| formula | symmetry | case | functional | remark | result |
|---|---|---|---|---|---|
| Mg4P6N12Te | I-43m | electrons | HSE06 + SOC | - | Seebeck coefficient S at T = 300 K and doping concentration 1e+18 cm⁻³ -402 μV/K; Seebeck coefficient S at T = 300 K and doping concentration 1e+19 cm⁻³ -217 μV/K; Seebeck coefficient S at T = 300 K and doping concentration 1e+20 cm⁻³ -107 μV/K; Seebeck coefficient S at T = 300 K and doping concentration 1e+21 cm⁻³ -40 μV/K |
| Bi3AsSe3 | P2_1/m, #11 | - | r2SCAN + SOC | The undoped crystal's own electrons and holes change the coefficient by 10 μV/K or more up to 10¹⁹ per cm³ at 300 K, up to 10²⁰ at 600 K and up to 10²⁰ at 900 K, and the second set's often at heavier doping and lower temperature too. Those values, of which some even have their sign reversed, hang on the gap, and on giving electrons and holes the same relaxation time. r2SCAN usually makes a gap too narrow. HSE06 gives these bands a gap of 0.04 eV | thermopower of the undoped material at 300 K assuming DOS-proportional scattering 36 μV/K; thermopower of the undoped material at 600 K assuming DOS-proportional scattering -4 μV/K; thermopower of the undoped material at 900 K assuming DOS-proportional scattering -28 μV/K |
| spinel CdMn2O4 | - | absolute temperature 600 K | r2SCAN+U | - | median group speed of heat-carrying modes in the direction of best heat conduction 2.3 km s⁻¹; median lifetime of phonons carrying heat along the best-conducting direction 3.3 ps |
| Sr2Cu(PO4)2 | C2/m, #12 | - | r²SCAN | - | one-dimensional rms displacement of Sr atoms at 0 K 0.041 Å; one-dimensional rms displacement of Cu atoms at 0 K 0.041 Å; one-dimensional rms displacement of P atoms at 0 K 0.042 Å; one-dimensional rms displacement of O atoms at 0 K 0.060 Å |
| ordered Mg0.5Hg0.5Se | R3m, #160 | absolute temperature 300 K | r2SCAN+rVV10 | - | third-order anharmonic force in classically sampled thermal configurations as a percent of the harmonic force 27; percentage contribution of four-phonon processes to the scattering of heat-carrying phonons 38; 100 × κC/(κP + κC) 7 |
| InGeS3 | P-31m, #162 | absolute temperature 600 K | r2SCAN+rVV10 | - | third-order anharmonic force in classically sampled thermal configurations as a percent of the harmonic force 24; percentage contribution of four-phonon processes to the scattering of heat-carrying phonons 13; 100 × κC/(κP + κC) 8 |
| ZrTi2Ni4As4 | Pm | electrons | HSE06 + SOC | - | Seebeck coefficient S at T = 300 K and doping concentration 1e+18 cm⁻³ 0 μV/K; Seebeck coefficient S at T = 300 K and doping concentration 1e+19 cm⁻³ -1 μV/K; Seebeck coefficient S at T = 300 K and doping concentration 1e+20 cm⁻³ -6 μV/K; Seebeck coefficient S at T = 300 K and doping concentration 1e+21 cm⁻³ -22 μV/K |
| Sb2Se3 | Fdd2 | - | r2SCAN+rVV10 | - | nonpolar reference energy per atom above the polar state 92.9 meV atom⁻¹ |
| BaCuSi2P3 | P2_1/m, #11 | - | r²SCAN | - | maximum polar LO phonon wavenumber 503 cm^-1 |
| BaAg2GeSe2S2 | C2, #5 | - | r2SCAN+rVV10 | - | ΔE_hull 4 meV atom⁻¹; crystal binding energy relative to isolated atoms 3.91 eV/atom; mass density 5.42 g/cm3 |
| TlSmS2 | R-3m, #166 | - | r2SCAN+rVV10 | - | vibrational contribution to the free energy at 50 K 25 meV atom⁻¹; vibrational contribution to the free energy at 100 K 18 meV atom⁻¹; vibrational contribution to the free energy at 200 K -8 meV atom⁻¹; vibrational contribution to the free energy at 298 K -45 meV atom⁻¹; vibrational contribution to the free energy at 600 K -201 meV atom⁻¹; vibrational contribution to the free energy at 1000 K -469 meV atom⁻¹ |
| MgInAlF6 | P312, #149 | conduction electrons | HSE06 + SOC | - | Seebeck coefficient S at T = 300 K and doping concentration 1e+18 cm⁻³ -583 μV/K; Seebeck coefficient S at T = 300 K and doping concentration 1e+19 cm⁻³ -385 μV/K; Seebeck coefficient S at T = 300 K and doping concentration 1e+20 cm⁻³ -197 μV/K; Seebeck coefficient S at T = 300 K and doping concentration 1e+21 cm⁻³ -61 μV/K |